Computed values

Crystal; Space group; Theory; Remark; Energy of mixing ΔE_mix (reference states: In₂BiS₄ and In₂BiSe₄, both in space group Imma) [meV/atom]
BiIn₂Se₃S; C2/m; r2SCAN meta-GGA; doubtful: the cell and its end members may not have kept one structure; 4.810
BiIn₂Se₂S₂; Imma; DFT (PBEsol); doubtful: the cell and its end members may not have kept one structure; 7.796